Simulation summary

TiP-type zirconium monoarsenide
functional: r²SCAN
line resistivity at 8 nm linewidth and 300 K (square cross-section, r2SCAN with any spin-orbit coupling correction): 54.5 μΩ-cm
Drude scattering time τ at 300 K: 15.3 fs
electrical resistivity due to phonon scattering at 77 K in the Ziman approximation, using r2SCAN with any correction for spin-orbit interaction: 5.24 μΩ-cm
plasma energy ħω_p (r2SCAN): 2.95 eV
r2SCAN phonon-limited temperature coefficient of resistivity α at 300 K with any correction for spin-orbit coupling: 0.367 % per K
resistivity anisotropy ρ_max/ρ_min (r2SCAN, with any spin-orbit correction): 1.67

SrPtSi (P-6m2)
functional: r²SCAN
bulk modulus B: 84 GPa

Pb2 Se3 (P3̄m1, no. 164)
functional: optB86b-vdW
magnetic moment per atom: 0.00 μB per atom

Ca2 Cr5 La8 O30 Ti5 (P1̄, no. 2)
functional: r2SCAN+U
remark: the crystal is unstable
energy liberated by reaction with solid H2O: 1.36 eV per molecule

Mo1 Ta1(111) surface (Cmmm, no. 65)
functional: r²SCAN
surface energy σ: 2.85 J m⁻²

Ca1 S2 Se2 Y2 (P2/m, no. 10)
functional: a fit to the RPA's screening (on r2SCAN's bands)
range-separation parameter μ: 1.23 Å⁻¹

Bi2 Ca1 Mn2 (P3̄m1, no. 164)
functional: HSE06
computed minimum vertical gap between the valence and conduction bands: 1.15 eV

Ca3TeO6 (P21/c)
functional: r²SCAN
density: 4.40 g/cc
ΔE vs. competing phases: -72 meV per atom
crystal binding energy relative to isolated atoms: 5.17 eV/atom

Er3GaS6 (Cmc21)
functional: r2SCAN+rVV10
r2SCAN-BTE κ_l ∥ a at 300 K: 4.20 W/m-K
lattice thermal conductivity along the b axis at 300 K (BTE, r2SCAN): 3.02 W/m-K
κ_L,c(300 K) from DFT (r2SCAN) + phonon BTE: 4.30 W/m-K
phonon mean free path at 50% cumulative lattice thermal conductivity at 300 K (BTE, r2SCAN): 78.1 nm
average lattice thermal conductivity κ_L at 300 K without isotope scattering (Boltzmann transport equation, r2SCAN): 3.85 W/m-K
Γ_4ph/Γ_total of heat-carrying phonons at 300 K (r2SCAN, BTE): 4.7 %

CoAl2O4 (Fd-3m)
functional: r²SCAN
remark: without scattering by spins
r2SCAN-BTE κ_l ∥ a at 300 K: 29.04 W/m-K
lattice thermal conductivity along the b axis at 300 K (BTE, r2SCAN): 29.04 W/m-K
κ_L,c(300 K) from DFT (r2SCAN) + phonon BTE: 29.04 W/m-K
average lattice thermal conductivity κ_L at 300 K without isotope scattering (Boltzmann transport equation, r2SCAN): 29.06 W/m-K
maximum over directions of the r2SCAN lattice thermal conductivity (LTC) at 300 K: 29.04 W/m-K

Cd1 Ru1 Y4(331) surface (F4̄3m, no. 216)
functional: r²SCAN
surface energy σ: 1.14 J m⁻²

clinopyroxene magnesium metagermanate
functional: strained cells' stresses (r2SCAN)
longitudinal elastic constant supplied to AMSET: 226 GPa

ScNi4P2 (P42/mnm), (211) surface, no spin
functional: r²SCAN
surface energy σ: 1.75 J m⁻²

Al1 Cu1 Zr4 (P6̄m2, no. 187)
functional: r²SCAN
modulus of rigidity (G): 41 GPa
elastic modulus: 108 GPa

Fe8Al2Si (C2/m)
functional: r²SCAN
magnetic moment per atom: 1.79 μB per atom

Ga1 Li1 Si1 (F4̄3m, no. 216)
functional: r²SCAN
formation energy from the elements: -0.24 eV/atom